Computed values

W4Re3 (I4mm) / DFT-LDA / a 3.114 Å / lattice constant c 21.84 Å
Cd2 Hg1 S2 Te1 (P3m1, No. 156) / Stillinger-Weber (force field) / volume 27.7 A^3/atom